r2SCAN gives AlRh [Pm-3m] a compression modulus of 213 GPa.